1. Ba2ZrTaO6 (P4/mmm): r2SCAN meta-GGA DOS near E_F (about ±0.2 eV) 0.222 states/eV per atom